Simulation summary

compound  symmetry  system  functional  remark  result
gas-phase protolysis Ru(MeCp)2 + HI → Ru(MeCp)I + MeCpH  -  MeCpH: 1-methylcyclopentadiene  ωB97M-V//ωB97X-D3(BJ)  -  Eckart tunneling factor at the highest transition state (100 °C) 1; Eckart tunneling factor at the highest transition state (200 °C) 1; Eckart tunneling factor at the highest transition state (300 °C) 1; Eckart tunneling factor at the highest transition state (400 °C) 1
cubic diamond (C)  -  substitutional Rh impurity, charge 0, spin 1/2, about C3v symmetry, nucleus: Rh with 12 C at 1.83 to 2.57 Å, part of the defect, 1.83 Å from the atom with the most spin  HSE06 hybrid DFT  transition-metal guests' couplings missed their lab check; the orbital term is left out, and may be large  principal ¹⁰³Rh hyperfine value (smallest in size) 28.0 MHz; principal ¹⁰³Rh hyperfine value (middle in size) 28.0 MHz; principal ¹⁰³Rh hyperfine value (largest in size) -81.6 MHz; core-polarization part of the isotropic ¹⁰³Rh hyperfine coupling 5.41 MHz
α-GaN  -  Zn on the Ga site adjacent to F on the N site, charge 0, spin 1/2, about C1 symmetry, nucleus: Ga with 4 N at 1.94 to 1.95 Å, 3.16 Å from the atom with the most spin  PBEsol on HSE06 geometries  this charge is never the stable one  quadrupole coupling eQVzz/h of ⁶⁹Ga -3.19 MHz; net spin on the atom (in its Voronoi cell) 0.011 electrons
c-In₂O₃  -  Si on the In site adjacent to Mg on the In site, charge +1, spin 1/2, on the In site with 6 O at a mean 2.18 Å and the In site with 6 O at a mean 2.19 Å, about C1 symmetry, nucleus: In with 6 O at 2.12 to 2.29 Å, 2.24 Å from the atom with the most spin  PBEsol on HSE06 geometries  a lower, rearranged state exists; the isotropic part lacks core polarization  isotropic ¹¹⁵In hyperfine coupling a -69.2 MHz; axial ¹¹⁵In hyperfine coupling b (A∥ = a + 2b) -2.23 MHz
interstitial Ni in amorphous Y₂O₃  -  Fermi level at the middle of the band gap  HSE06 on r2SCAN geometries  not checked against measurements; a learned potential made the glass  most stable charge state 1 e
SiH₂I₂* → SiH₂I* + I* on F-precovered, Si-terminated NbSi₂(10-12) (16.3 F/nm²)  -  lateral cell area: 1.53 nm²  harmonic transition-state theory on optB88-vdW//rev-vdW-DF2  the same calculation in rev-vdW-DF2 missed its lab check on clean surfaces' barriers; the surface itself rearranges; it may split as it lands; the layer has a lower arrangement that the search missed; the layer rearranges into a higher form than its reference, and a lower one may exist; may include a further rebuilding of the surface; only an estimate, as no saddle converged  log10 of the forward rate constant in s⁻¹ (200 °C) -11.7; log10 of the forward rate constant in s⁻¹ (300 °C) -7.3; log10 of the forward rate constant in s⁻¹ (400 °C) -4.3
hydrogenated amorphous silicon carbide (SiC:H) with 42% H (modelled as Si40C44H60)  -  reaction Si-Si + HBr → Si-Br + H-Si of one molecule with one Si-Si bond, at one 2.31 Å bond picked as typical, with the attacked Si bonded to 1 H, 2 C and 1 Si, and the leaving Si to 2 C and 2 Si at angles of 103°, 113° and 114° to the bond, at the transition state  r2SCAN+rVV10  the glass is a bond-switching model; other bonds change too; the highest of 2 saddles  Bader charge of the attacked Si 2.45 e; Bader charge of the leaving Si 1.59 e; Bader charge of the molecule's Br -0.47 e; Bader charge of the transferred H -0.40 e
clean (10-10) surface of wurtzite ZnO  -  Cl atom (bonded to Mo) of intact adsorbed MoO2Cl2, 0.75 nm⁻² coverage  HSE06 ΔSCF on r2SCAN+rVV10 geometries  its lab check passed, but had no case like this; partly dissociated, with a bond stretched by over 18%; at best metastable, as a reacted form is lower; less sure, as electrons probably drifted into a level that the hole pulls down  core-level Cl 2p3/2 binding energy (from the vacuum level of the adsorbate-free surface, calibrated to one measured line) 204.40 eV
alpha-quartz SiO₂  -  Mg on the Si site adjacent to Mg on the Si site, minimum-energy configuration at every charge state  HSE06 hybrid DFT  the supercell may bias an open shell's anisotropy; depends on the cell's size; it may have changed its form; not checked against measurements  transition level above the valence band top at -2% biaxial strain in the (001) plane (-1/-2) 3.949 eV; transition level above the valence band top at -1% strain under uniaxial stress along [100] in the most favourable orientation (-1/-2) 4.110 eV
bare (111)-oriented Ir  -  band of the antisymmetric C-H stretch of CH3 bonded to Pt (6 modes per cell) at the reacting site after the step Pt(MeCp)Me3 → C9H15Pt* + H* (Pt(MeCp)Me3 dissociates at a C-H bond of the ring's methyl), A_cell = 1.0 nm²  DFT (PBEsol)  not checked against measurements; the product may have lower forms  infrared intensity (per cell, field normal to the surface) 34 km/mol
the reactant complex of the gas-phase protolysis YCl3 + (CH3)3CNH2 → Y((CH3)3CNH)Cl2 + HCl  -  singlet  r2SCAN-D4//ωB97X-D3(BJ)  not checked against measurements  enthalpy at 298 K relative to the separated reactants -161.7 kJ/mol
Si₂N₂O  Cmc2₁  Co on the Si site, charge -2, spin 3/2, about C1 symmetry, nucleus: Co with 1 O at 1.87 Å and 3 N at 1.95 to 1.96 Å, part of the defect and with the most spin  r2SCAN on HSE06 geometries  not checked against measurements  quadrupole coupling eQVzz/h of ⁵⁹Co 45.1 MHz
a-ZrO₂  -  reaction Zr-O + CH3OH → Zr-OCH3 + H-O of one molecule with one Zr-O bond, representative scissile bond of 2.05 Å, attacked Zr center 6-fold coordinated by O, departing O 3-fold by Zr, angled 99° and 125° from that bond  r2SCAN+rVV10  a learned potential made the glass; other bonds change too; the molecule splits at another bond first  zero-point correction to the reaction energy (from the free gas and the empty glass) 0.14 eV
AlN(10-10), with one OH on each top Al and one H on each top N  -  reaction O-H* + TiCl4 → O-TiCl3* + HCl (first ligand exchange), 0.93 nm² cell  r2SCAN+rVV10  -  zero-point correction to the adsorption energy before reaction 0.04 eV
adsorbate-free Mo (110) facet  -  Mo atom (bonded to 4 N, and to 3 Mo of the surface) of intact adsorbed Mo(NMe2)4, 0.89 nm⁻² coverage  r2SCAN ΔSCF on r2SCAN+rVV10 geometries  its lab check passed, but had no case like this; partly dissociated, with a bond stretched by over 18%; less sure for a transition metal in a compound  core-level Mo 3d5/2 binding energy (from the Fermi level, calibrated to one measured line) 228.25 eV; core-level Mo 3d5/2 binding-energy shift (relative to the substrate's own line) 0.36 eV; initial-state part of the Mo 3d5/2 shift (relative to the substrate's own line) 0.64 eV; final-state (screening) part of the Mo 3d5/2 shift (relative to the substrate's own line) -0.28 eV
CHCCHCHCHCCH adsorbed on Rh(100)  -  -  r2SCAN+rVV10//rev-vdW-DF2  the same calculation in rev-vdW-DF2 missed its lab check  formation energy (against CH4(g) and H2(g)) 5.76 eV